[PBEsol] LaBi4AgS8 [R3m]: m_h* (harmonic average over directions) = 1.097 mₑ, arithmetic mean of the Voigt and Reuss shear moduli = 9.74 GPa, isotropic Young's modulus in the Voigt–Reuss–Hill (VRH) scheme = 27.39 GPa, elastic stiffness c11 = 71.22 GPa, elastic stiffness c12 = 47.52 GPa
[MVS] ZrSiN2O [Cc] (remark: doubtful): m_h* (harmonic average over directions) = 2.084 mₑ
[LDA] CuAuZnGeS4 [I-4]: m_h* (harmonic average over directions) = 0.173 mₑ, highest zone-center phonon frequency of the computed cell = 365.5 1/cm
[r²SCAN] K2SrSiO4 [I-42m] (remark: doubtful): m_h* (harmonic average over directions) = 2.791 mₑ
[HSE06] In4GaAs4Sb [R3m] (remark: doubtful: the gap is so narrow that the bands may be inverted): m_h* (harmonic average over directions) = 0.061 mₑ
[LAK] CsRbSr2As2 [P4mm]: m_h* (harmonic average over directions) = 0.836 mₑ
[vdW-DF3-opt1] Ba3Al2WO9 [P-3m1] (remark: doubtful): m_h* (harmonic average over directions) = 1.307 mₑ
[r²SCAN] Al3BP3N [Pmm2]: m_h* (harmonic average over directions) = 0.541 mₑ